{"formula": "BiCaO2Br", "sg": "Cmcm", "xc": "r2SCAN+rVV10", "theoretical density [g/cm^3]": 6.20, "formation energy ΔE_cp relative to the most competing phases [meV atom⁻¹]": -75, "E_coh per atom [eV atom⁻¹]": 4.55}
{"formula": "CoBiF6", "sg": "P4_2/mcm", "case": "double counting: following, kelvin: 600", "xc": "PBEsol+DMFT at 600 K, paramagnetic", "band gap of the paramagnetic state from DMFT [eV]": 3.5, "largest long-lived local moment along one axis in paramagnetic DMFT [μ_B]": 3.8, "largest instantaneous local magnetic moment along one axis from DMFT [μ_B]": 3.83}
{"formula": "RuCuKF7", "sg": "C2/c", "xc": "a study of an altermagnet's splitting in HSE06 (with r2SCAN's k-mesh correction)", "remark": "from a coarse k-mesh", "mean AM spin splitting at the HSE06 level [eV]": 0.043}
{"formula": "Li2GeN2", "sg": "P2_1/c", "xc": "DFT-HSE06", "calculated E_g^dir [eV]": 4.24}
{"formula": "HfSi3C4", "sg": "R3m", "xc": "DFT-PBE", "magnetic moment per atom [μ_B/atom]": 0.00}
{"formula": "Hf2BiRbO6", "sg": "Amm2", "xc": "HSEsol", "calculated E_g^dir [eV]": 4.96, "formation energy ΔE_cp relative to the most competing phases [meV atom⁻¹]": 19}
{"formula": "Na2CuSb", "sg": "Cmcm", "xc": "DFT-HSE06", "calculated bandgap [eV]": 1.01}
{"formula": "AlCaBO4", "sg": "I-4", "xc": "DFT-HSE06", "calculated E_g^dir [eV]": 7.36, "theoretical density [g/cm^3]": 3.04, "formation energy ΔE_cp relative to the most competing phases [meV atom⁻¹]": 174}
{"formula": "Li2ReO3", "sg": "C2/m", "xc": "DFT-r2SCAN", "maximum local magnetic moment [μ_B]": 0.80, "energy change from FM to the most stable non-FM ordering [meV per magnetic atom]": -171}
{"formula": "V2Rb3Cl7", "sg": "Cmmm", "xc": "r2SCAN+rVV10", "atomic volume [Å³ per atom]": 26.8}
{"formula": "LiThFeH5", "sg": "Imm2", "xc": "DFT-r2SCAN", "enthalpy of formation [eV atom⁻¹]": -0.41}
{"formula": "Li6Si2O7", "sg": "P-42_1m", "xc": "DFT-HSE06", "calculated E_g^dir [eV]": 6.91}